Computed values

| Compound | Symmetry | Method | Formation energy from the elements [eV atom⁻¹] |
|---|---|---|---|
| Rb2Ca3Si4Te4O24 | R-3 | r2SCAN+rVV10 | -2.3 |